Simulation summary

1. Ca2AuIn8 in P4/mmm: DFT-r2SCAN elastic constant (C11) 79.0 GPa, elastic constant (C12) 25.7 GPa, elastic constant (C13) 37.8 GPa, elastic constant (C33) 71.6 GPa, elastic constant (C44) 20.6 GPa, elastic constant (C66) 16.6 GPa
2. Mo4InGaC2 in P-6m2, no. 187: DFT-r2SCAN elastic constant (C11) 300 GPa, elastic constant (C12) 103 GPa, elastic constant (C13) 161 GPa, elastic constant (C33) 302 GPa, elastic constant (C44) 108 GPa